First-principles data

oxygen vacancy (V_O) close to the interface between amorphous La2O3 and amorphous SiO2, 1.6 Å deep in the a-SiO2 layer measured from interface 1, bonded to 2 Si
functional: HSE
remark: one site in one model; a metastable level; a nearby site is lower; a lower state of another sort isn't counted; this method missed its lab check; includes rebonding
unrelaxed trap level (+1 → 0, initial-state geometry) above the valence band top of amorphous La2O3: 4.58 eV
Franck-Condon shift in the final state of the +1 → 0 charge transition: 3.88 eV
mass-weighted atomic displacement on charge capture or emission, ΔQ (+1/0): 11.3 amu^½ Å